Simulation summary

1. CsCl-type InSe (Pm-3m): hybrid DFT (HSE06) (remark: doubtful: it includes the strain energy of another functional's geometry) ΔHf -0.18 eV per atom [lab value: InSe (rhombohedral, R3m): formation enthalpy -118 kJ/mol (298 K)]
2. Zn3STe2 (P3m1, trigonal), +0.5% uniaxial strain along [1-100]: DFT (PBEsol) (remark: doubtful: the gap is so narrow that the bands may be inverted) hole effective mass (harmonic mean over directions) 0.234 m0
3. TiIrCoCu (Pmmm): DFT (LDA) (remark: doubtful: it includes the strain energy of another functional's geometry) ΔHf -0.41 eV per atom
4. ScInPbI6 (P312, trigonal): hybrid DFT (HSE06) (remark: doubtful: it includes the strain energy of another functional's geometry) ΔHf -1.06 eV per atom
5. NbOF2 (P4/mmm, tetragonal): DFT (PBEsol) electronic density of states near the Fermi level (within about 0.4 eV) 0.459 states/eV per atom
6. PbHfN2 (P4/nmm, tetragonal): hybrid DFT (HSE06) (remark: doubtful: two programs disagree under PBEsol) calculated bandgap 1.27 eV
7. CoNi8CuSn2 (P3m1, trigonal): DFT (PBEsol) cell volume per atom 12.0 Å3/atom
8. LiFeSe2 (I4_1/amd, tetragonal): DFT (r2SCAN) electronic density of states near the Fermi level (within about 0.2 eV) 0.394 states/eV per atom, spin polarization around the Fermi energy -19.63 %, largest local spin magnetic moment μ_spin 3.009 μ_B
9. TaW3Se5Te3 (P3m1, trigonal): hybrid DFT (HSE06) (remark: doubtful: it includes the strain energy of another functional's geometry) ΔHf -0.22 eV per atom
10. Sc4P3S (Cmmm, orthorhombic), +0.8% biaxial strain in the (100) plane: hybrid DFT (HSE06) electronic density of states near the Fermi level (within about 0.2 eV) 0.181 states/eV per atom
11. Ti2RhNiAg2Al2 (Fmm2, orthorhombic): DFT (PBEsol) electronic density of states near the Fermi level (within about 0.4 eV) 0.653 states/eV per atom, ΔE relative to the P-4m2 configuration 55.78 meV atom⁻¹
12. Mg3Pd4In2 (P-3m1): DFT (r2SCAN) ΔHf -0.63 eV per atom
13. VRh6In (P4/mmm, tetragonal): DFT (PBEsol) incompressibility 247 GPa
14. CaFePdSi2 (I-4m2, tetragonal): PET-OMat-S (machine-learned potential) cell volume per atom 16.4 Å3/atom
15. C18H10Cl2O2S2 (P-1, triclinic): DFT (r2SCAN) (remark: doubtful) electron effective mass m* 5.63 m0
16. Ca2Rh3Pt (R-3m, rhombohedral): DFT (PBEsol) cell volume per atom 17.5 Å3/atom
17. Au2AgCu2Zn2 (C2/m, monoclinic): DFT (PBEsol) electronic density of states near the Fermi level (within about 0.2 eV) 0.280 states/eV per atom
18. BaIn2 (P6/mmm, hexagonal): GAM (remark: doubtful: it relaxed to a cell whose proportions differ from the given one's by over 8%) cell volume per atom 35.1 Å3/atom
19. SrPdIn (P-62m, hexagonal): DFT (r2SCAN) (remark: doubtful) electronic density of states near the Fermi level (within about 0.2 eV) 0.510 states/eV per atom
20. Ba2SrWO6 (C2/m, monoclinic), +0.75% biaxial strain in the (010) plane: DFT (r2SCAN) strain energy per atom 0.946 meV atom⁻¹, mean in-plane stress (negative in compression) 1.478 GPa
21. stannous chloride (SnCl2) (P-3m1, trigonal): rev-vdW-DF2 ΔE relative to Pnma 70.32 meV atom⁻¹
22. ScBiO4 (Cmmm, orthorhombic), -0.5% biaxial strain in the (010) plane: vdW-DF3-opt1 strain energy per atom 1.031 meV atom⁻¹, mean in-plane stress (negative in compression) -2.260 GPa
23. Co3Ni3Pd2 (Pmmm): PET-OMat-S (machine-learned potential) cell volume per atom 12.1 Å3/atom
24. La2Zn5Al3 (P-4m2, tetragonal): r2SCAN+SOC (remark: doubtful) electronic density of states near the Fermi level (within about 0.2 eV) 0.366 states/eV per atom